| Formula | Space group | System | Theory | Remark | Result |
|---|---|---|---|---|---|
| amorphous SiO₂ with a surface OH density of 4.1 nm⁻² | - | reaction O-H* + O-BH2* → (O)2BH* + H2 (later ligand exchange; following O-H* + BH3 → O-BH2* + H2; the grafted B is bonded to one O and one OH of the surface), computational cell spanning 1.45 nm^2 | rev-vdW-DF2//r2SCAN+rVV10 | not checked against measurements; one patch of a glass that a learned potential made | reaction energy to the separated products -0.94 eV; reaction energy with the products still adsorbed -1.01 eV; gaseous product desorption energy 0.07 eV |
| pristine Rh(111) | - | band of the C-O stretch of O bonded to C and Rh (one mode per cell) at the reacting site after the step CoCp(CO)2 → Co(C5H5)(CO)* + CO*, slab model with a cell area of 1.0 nm² | r2SCAN+rVV10 | not checked against measurements; the product may have lower forms | I_IR per cell (E ⊥ surface) 16 km/mol |
| Ge dangling bond backed by Ge_2O, with added OH, in the interface region of Al₂O₃ on a Ge(001) substrate | - | d = 0.2 Å into Ge, interface 2: lower Ge(001)/Al₂O₃ | DFT (r2SCAN) | one site in one model; shallow levels aren't counted; a lower structure may be missing; the passivant also bonds to other atoms | stable charge state throughout the Ge band gap 0.00 e |
| cyclo[C(C(CH)(CH₃))CHCHC(CH₃)(O)CHCH](ads) → cyclo[C(C(CH)(CH₃))CCHC(CH₃)(O)CHCH](ads) + H(ads) on Ru(101̄1) | - | - | harmonic transition-state theory on r2SCAN+rVV10//rev-vdW-DF2 | the same calculation in rev-vdW-DF2 missed its lab check on barriers | decadic logarithm of the forward rate coefficient in s⁻¹ at 200 °C 10.0; decadic logarithm of the forward rate coefficient in s⁻¹ at 300 °C 10.5; decadic logarithm of the forward rate coefficient in s⁻¹ at 400 °C 10.9; log10 of the reverse reaction rate per site in s⁻¹ at unit coverages and 300 °C 5.9 |
| indium zinc oxide (amorphous, 1 In per 3 Zn) | - | O atom (bonded to 1 In and 3 Zn; 3.90 Å from the defect) at an O vacancy holding two H (charge +2; as one H on metal and a hydroxyl; the missing O was bonded to 4 Zn; nearest metals Zn at 1.9 Å, Zn at 1.9 Å, Zn at 2.1 Å, Zn at 3.2 Å and Zn at 3.4 Å) | LAK on r2SCAN geometries | such values missed their lab check; a learned potential made the glass | ¹⁷O quadrupole coupling constant (C_Q) -1.66 MHz |
| gaseous Bi(OMe)2 | - | name: dimethoxobismuth | binary-encounter-Bethe (BEB) theory on Hartree-Fock orbitals with an ωB97M-V threshold | this method missed its lab check | peak total electron-impact ionisation cross-section 12.9 Å² |
| a-SiO₂/a-InGaZnO₄ stack | - | O atom (bonded to 1 H at 0.96 Å and 2 In at 2.10 to 2.19 Å; bonded to the added H; 4.0 Å into the amorphous InGaZnO4 from the interface) at an O vacancy with added 2 H (charge +4; 6.0 Å into the amorphous InGaZnO4 from the interface) in a stack | r2SCAN ΔSCF on HSE06 geometries | atoms' shifts narrowly missed their lab check; one small model of the interface; includes a wider rearrangement of the stack; an unsure alignment; the passivant doesn't stay bonded at the defect | O 1s binding energy shift relative to the average inside the defect-free amorphous InGaZnO₄ 2.03 eV |
| amorphous InGaZnO₄ with 6.9 OH/nm² | - | band of the O-H stretch of hydrogen-bonded OH bonded to Ga and In (the higher in wavenumber of 2 such; one mode per cell) at the reacting site after the step O-H* + WF6 → O-WF5* + HF, slab model with a cell area of 1.2 nm² | rev-vdW-DF2 | one small patch, and a learned potential made the glass; the product may have lower forms | mean length of the bonds involved in the stretch 0.983 Å |
| tetragonal (P42/nmc) ZrO2 with Ga on 6.25% of the cation sites and compensating vacancies on 1.56% of the O sites | - | clamped to the polar phase's (111) plane at -2% biaxial strain, in its own lowest orientation, one quasi-random Zr30Ga2O63 cell | DFT (PBEsol) | the same calculation in r2SCAN+rVV10 missed its lab check | energy relative to the antipolar Pbca film -30.0 meV per formula unit |
| a-SiC:H (42 at.% H, Si₄₀C₄₄H₆₀) | - | reaction Si-Si + CH3OH → Si-OCH3 + H-Si of one molecule with one Si-Si bond, IS with molecule adjacent, typical 2.38 Å Si–Si bond with attacked Si (3 C, 1 Si) and leaving Si (3 C, 1 Si, angles to the bond 97°, 109°, 115°) | r2SCAN+rVV10 | the glass is a bond-switching model | distance between the attacked and leaving Si atoms 2.38 Å; distance between the attacked Si and the O of the molecule 5.07 Å; d(O_molecule–H_transferred) 0.97 Å; interatomic distance between the departing Si and the migrating H 4.71 Å |
| Ruddlesden-Popper-type Ba₄Zr₃O₁₀ | - | (001) thin film under +2% biaxial strain, SG Cmce | DFT (PBEsol) | not checked against measurements; its symmetry isn't settled | softest optical mode frequency at Γ (34 atoms per cell, LO-TO splitting not included) 21 cm⁻¹; highest long-wavelength optical phonon frequency (34-atom cell, no longitudinal-transverse splitting) 746 cm⁻¹ |
| wurtzite AlN | P63mc | Sc on Al's site next to a vacancy of N, charge 0, spin 1/2, about Cs symmetry, nucleus: N with 4 Al at 1.87 to 1.89 Å, 3.62 Å from the atom with the most spin, mean of 2 alike | hybrid DFT (HSE06) | - | isotropic hyperfine parameter A_iso of ¹⁴N 19.9 MHz; axial part b of the ¹⁴N hyperfine interaction (A∥ = a_iso + 2b) 2.33 MHz; quadrupolar coupling constant C_Q for nitrogen-14 -0.16 MHz; nuclear quadrupole coupling asymmetry η 0.59; atomic spin population (Voronoi partitioning) 0.053 electrons; net s-electron spin within the atom's projector augmented-wave sphere 0.007 electrons |
| Rh_6/h-La₂O₃(0001) (bare) | - | lowest-lying isomer found, unreacted with the support | rev-vdW-DF2 | the same calculation in r2SCAN+rVV10 missed its lab check | E_b/n relative to isolated adatoms (positive = attractive) 1.55 eV; E_detach (one atom to an isolated adatom) 2.22 eV; E_form per atom (vs. bulk metal) 1.89 eV; binding energy per atom relative to free atoms (positive = bound) 4.23 eV; fragmentation energy into adsorbed clusters of 4 and 2 atoms 3.38 eV; fragmentation energy into adsorbed clusters of 3 and 3 atoms 4.21 eV |
| AlSb | No. 216 | substitutional Au on the Al site at the Al-core 90° Shockley partial, Burgers vector 1/6⟨112⟩, line along ⟨110⟩, glide plane (111), core structure: glide set, with the double-period reconstruction, one defect per 17.5 Å of line | HSE06 on r2SCAN geometries | the same calculation in r2SCAN missed its lab check in Si | E_b to the dislocation (E_b > 0 attractive), E_F at midgap, q_core = 0, q_bulk = -2 1.07 eV; defect–dislocation binding energy for q = 0, positive for attraction 1.72 eV; defect–dislocation binding energy for q = -2, positive for attraction -0.15 eV |
| unfunctionalized ZrN(100) | - | ordered monolayer of the carboxylic acid C19H38O2 (R-COOH → RCOO* + ½ H2, R = octadecyl), 1-molecule cell, 4.77 molecules/nm² | rev-vdW-DF2 | - | number of gauche defects in the tails 0 per cell; number of adsorbate–surface bonds averaged over the molecules 2 per molecule; average length of the bonds between the molecule's oxygen and surface zirconium 2.20 Å |
| diamond cubic Si | - | antimony–arsenic defect pair (Sb_Si–As_Si), M_tot = 1 μ_B at q = +1, M_tot = 0 μ_B at q = 0 | DD-r2SCAN | it has rearranged away from the named sites; the pair isn't bound at some charges | mass-weighted displacement ΔQ between charge states +1 and 0 8.75 amu^½ Å; maximum atomic displacement between charge states +1 and 0 0.88 Å |